DFT results

compound & symmetry & case & functional & remark & result \\
\hline
amorphous In-Ga-Zn oxide (In:Ga:Zn = 4:2:3) & - & O atom (neighbours Ga at 1.82 Å (which has 4 O), Zn at 1.95 Å (4 O), In at 2.23 Å (5 O)), defect-free, quenched sample 2 & r²SCAN ΔSCF & not checked against measurements; a learned potential made the glass & O 1s core-level shift (CLS) from the mean O binding energy in the pristine film -0.02 eV \\
NiSi2 & Fm-3m & free-standing 1.71 nm thick (110) film, 9 atomic layers & PBEsol on rescaled r²SCAN geometries & this method missed its lab check on elements' work functions & workfunction ϕ 4.66 eV \\
clean Ru(0001) & - & reaction Hf(NEtMe)4 → Hf(NEtMe)3* + NEtMe* (Hf(NEtMe)4 = tetrakis(ethylmethylamido)hafnium) at a full inhibitor layer of ethanol (bound by EtOH → C2H5O* + ½ H2; 5.7 per nm²), less one molecule per cell,, surface cell area 1.57 nm², p = 10 Pa & transition-state theory on rev-vdW-DF2//r²SCAN+rVV10 & not checked against measurements; from a constrained structure, not a true saddle; the inhibitors move aside, over an unknown barrier; with estimated vibrations & log10 of the surface reaction rate constant relative to the adsorbed state, k in s⁻¹, T = 250 °C -0.7 \\
one Al adatom on unsupported graphene with a hexagonal hexavacancy, one whole carbon ring taken out & - & - & rev-vdW-DF2 on r²SCAN+rVV10 geometries & the same calculation in r2SCAN+rVV10 missed its lab check & adsorption energy at the most stable site, relative to the isolated atom (positive = bound) 6.82 eV; most favorable site energy, adatom on the perfect sheet as reference -5.68 eV \\